DFT results

## PdTe2 (#205)
PET-OMat-S (machine-learned potential) results
G_VRH: 18.84 GPa
E_VRH: 51.58 GPa
C11: 95.34 GPa
C12: 50.38 GPa
C44: 16.75 GPa
ν (Hill average): 0.368

## MoReS4 (#164)
PBEsol results
calculated energy band gap: 0.00 eV

## Ca2TiSnO6 (#99)
HSE06 results
calculated energy band gap: 3.69 eV

## SrMgH4 (#36), pressure: 4 GPa
PBE results
total (electronic + ionic) dielectric constant: 12.1

## Cd2AsCl (#156), pressure: 3 GPa
PET-OMat-S (machine-learned potential) results
atomic volume: 26.2 Å^3/atom

## Mn2Pt3Ni3 (#47)
MACE-MPA-0 (machine-learned potential) results
atomic volume: 13.5 Å^3/atom

## Pt (Fm-3m)
PBEsol results
DOS at the Fermi level: 2.075 states/eV per atom
⟨v_F⟩: 3.919 10⁵ m/s

## Fe3Co4 (#166)
r2SCAN+rVV10 results
remark: doubtful: it includes the strain energy of another functional's geometry
E_f: 0.57 eV/atom